DFT results

r²SCAN+U gives quadruple perovskite Cr4Cu3YO12 a MFP above which phonons contribute half of κL at 300 K from the Boltzmann transport equation with r²SCAN+U of 45.0 nm and a 4-phonon to total scattering rate ratio τ_4ph⁻¹/τ_tot⁻¹ for heat-carrying modes (phonon BTE, r2SCAN+U, 300 K) of 6.8 %. HSE gives ZnCu2SiSe3S (Cm) a calculated smallest direct gap of 1.78 eV. MPB, on r²SCAN with the gap of HSE06 predicts that 3C-silicon carbide has a minimum pitch between two waveguides at 1550 nm of 1651 nm. r²SCAN0 gives Rb2HfO3 (Cmcm) a volume per atom of 19 Å³/atom. r²SCAN predicts that GaTiGe (Cmcm) has a calculated bandgap of 0.0 eV. HSE predicts that GaCuTeS (Cc) (elements: S and Te) has a lowest S–Te antisite pair formation energy of 0.20 eV. r²SCAN gives a (110)-oriented surface of strontium pyroniobate (C2/m) an ionization potential of 6.4 eV. r²SCAN gives Sc5Se4S (R-3m) (spin-orbit: if heavy) an ω_log (r2SCAN, with any SOC correction) of 17.0 meV, a r2SCAN London penetration depth λL in the clean limit, including any SOC correction of 76 nm, a coherence length ξ of the defect-free superconductor from r2SCAN, with any correction for spin-orbit interaction of 262 nm, a spread of the SC gap Δ(k) over the FS (r2SCAN, incl. any SOC correction) of 82 % and a λ × mean-squared phonon energy of 193 meV². HSE gives TaCu3Te2S2 (Cmm2) a calculated smallest direct gap of 2.58 eV, a ρ_calc of 5.86 g cm⁻³ and a decomposition energy (negative if stable) of 2 meV atom⁻¹. the RPA on two polymorphs (on r²SCAN's orbitals) gives IrPTe (Pbca) an E_RPA − E_RPA(other polymorph) of 43 meV atom⁻¹. r²SCAN+rVV10 predicts that In5Te (P-1) has a net spin moment of 0.0 μB per atom. Boltzmann equation in r²SCAN+rVV10, with Hg's mass set to 65.4 gives Zn3HgTe4 (I-42m) (temperature: 300, mass of: Hg, mass: 65.4) an off-diagonal share of the phonon thermal conductivity at 300 K from r2SCAN Boltzmann transport with one atomic species assigned a different mass of 2.19 %, a r2SCAN BTE 4ph share of heat-carrying phonon scattering at T = 300 K with mass substitution on one element of 30.8 %, a phonon mean free path at 50% cumulative lattice thermal conductivity at 300 K (BTE, r2SCAN, one element's mass changed) of 134.2 nm, a BTE-calculated LTC along the a axis at 300 K using r2SCAN with one element assigned a different mass of 6.05 W/m·K, a b-direction κph at 300 K from the Peierls–Boltzmann equation at the r²SCAN level, with one element assigned a different atomic mass of 6.05 W/m·K and a κL along c at 300 K (r2SCAN BTE, mass of one atomic species changed) of 5.28 W/m·K. r²SCAN predicts that NbMg2N3 (P2_1/c) has a heat of formation of -1.2 eV atom⁻¹. r²SCAN gives PdLiH (P4/mmm) a ρ_calc of 6.35 g cm⁻³, a cohesive energy Ec of 3.09 eV atom⁻¹ and a Fermi-level density of states of 0.169 per eV per atom. r²SCAN gives Nb3Sb2Te5 (I-43m) a bulk modulus B of 98 GPa. Boltzmann equation in r²SCAN+U gives SrNi2P2O8 (P-1) a wave-like tunneling fraction of the lattice thermal conductivity at 300 K from the Boltzmann transport equation with r2SCAN+U of 16.25 % and a mean phonon Γ/ω at 300 K (r2SCAN+U BTE) of 2.93 %.